Computed values

tetragonal CaY2S2F4 [I4/mmm] / r2SCAN / net magnetization: 0.00 μ_B/atom
monoclinic strontium yttrium palladium fluoride Sr3Y8PdF32 [Cm] / r2SCAN / net magnetization: 0.00 μ_B/atom